{"formula": "SrRhAs", "sg": "P213", "xc": "PBEsol", "theoretical bandgap [eV]": 0.00}
{"formula": "Ge₃Se₄", "sg": "C2/m", "xc": "MACE-MPA-0 (machine-learned potential)", "atomic volume [Å^3/atom]": 23.7}
{"formula": "ZrPdCuIn", "sg": "F4̄3m", "case": "constrained to the TiPdCuIn lattice", "xc": "MS-PBEl", "average DOS within approximately ±0.2 eV of the Fermi level [states/eV per atom]": 0.350, "average Fermi velocity [10⁵ m/s]": 4.942}
{"formula": "magnesium metasilicate post-perovskite", "case": "under 3 GPa", "experimental value": "MgSiO3 (enstatite, Pbca) at ambient pressure: band gap 8.8 eV (300 K, normal-incidence specular reflectance)", "xc": "LC-ωPBE", "theoretical E_g (direct) [eV]": 13.37, "median optical transition energy [eV]": 22.23}
{"formula": "SiC₂N₄", "sg": "Pn3̄m", "case": "+1.2% (111) biaxial strain", "xc": "r²SCAN+rVV10", "optical absorption threshold at 10 per micron [eV]": 4.902, "reflectance (589 nm) [%]": 6.739, "real refractive index (589 nm)": 1.701, "k (589 nm)": 0.000, "real refractive index (193 nm)": 1.703, "k (193 nm)": 1.245}
{"formula": "Hf₆AlGaN", "sg": "P3m1", "case": "constrained to the Hf₆InGaN lattice", "xc": "PET-OMat-S (machine-learned potential)", "bulk modulus K [GPa]": 112}
{"formula": "Pb₃CdSe₄", "sg": "R3̄m", "xc": "PBEsol", "E_form [eV atom⁻¹]": -0.52}
{"formula": "Rb₃KIn₄As₄H₄", "sg": "R3m", "xc": "PET-OMAD-S (machine-learned potential)", "elastic constant C44 [GPa]": 14.35, "Hill-averaged Poisson ratio": 0.255, "polycrystalline longitudinal sound velocity [km s⁻¹]": 3.316, "polycrystalline transverse sound velocity [km s⁻¹]": 1.902, "Θ_D (elastic) [K]": 213.6}
{"formula": "Y₂SnTe₄", "sg": "Cm", "case": "under 2 GPa", "xc": "HSE06", "average electron effective mass [m0]": 0.33}
{"formula": "Y₂AsP", "sg": "P4/mmm", "xc": "SevenNet-0 (machine-learned potential)", "atomic volume [Å^3/atom]": 24.0}
{"formula": "Ba₂HfOS₃", "sg": "Immm", "case": "-0.5% (001) biaxial strain", "xc": "r2SCAN", "atomic volume [Å^3/atom]": 23.9}
{"formula": "RbKPb₂Sb₂", "sg": "P3m1", "xc": "HSE06", "theoretical bandgap [eV]": 0.59}
{"formula": "Hf₂ZrSiO₈", "sg": "P4̄2m", "xc": "HSE06", "remark": "doubtful: two programs disagree under PBEsol", "k (193 nm)": 0.060}
{"formula": "SrMoF₆", "sg": "R3̄", "xc": "PBEsol", "magnetic moment per atom [μB/atom]": 0.25}
{"formula": "Cs₃Na₆SbAs₂O₁₂", "sg": "I222", "xc": "SevenNet-0 (machine-learned potential)", "E_form [eV atom⁻¹]": -1.68}
{"formula": "nitrogen", "sg": "P6₃/mmc", "case": "under 1.5 GPa", "experimental value": "N2 (solid) at ambient pressure: refractive index 1.22 (4 K)", "xc": "DD-PBE0", "optical absorption threshold at 10 per micron [eV]": 14.01, "reflectance (589 nm) [%]": 2.054, "real refractive index (589 nm)": 1.335, "k (589 nm)": 0.000, "real refractive index (193 nm)": 1.367, "k (193 nm)": 0.000}